Crystal & Space group & System & Method & Remark & γ$_{surf}$ [J/m2] \\
\hline
CsInBr2 & C2/c & (001) surface, 10.0 Å film & DFT (r2SCAN) & doubtful: it includes the strain energy of another functional's geometry & 0.06 \\
tetragonal TiScSi & P4/nmm & (001) facet, 21.5 Å slab & DFT (PBEsol) & - & 1.12 \\